* HfTi2NiSi4 (hafnium titanium nickel silicide) (Pm, no. 6): LDA (remark: doubtful: it includes the strain energy of another functional's geometry) energy of mixing from Ti3NiSi4 and Hf3NiSi4 in the Pm structure 36.38 meV/atom